Simulation summary

r²SCAN predicts that YIrPdGe2 (space group No. 119) has an interband ε2 (3 eV) of 8.6 and an interband ε2 (5 eV) of 8.5.
r²SCAN gives Ca2Ir2Ga3Al (space group No. 8) an interband ε2 (3 eV) of 8.9 and an interband ε2 (5 eV) of 4.9.